Calculated properties

## I4O3Ta2 (space group I4132)
r2SCAN results
mass per unit volume: 4.96 g/cm3
energy above the convex hull of competing phases: 64 meV/atom
energy of cohesion: 4.96 eV per atom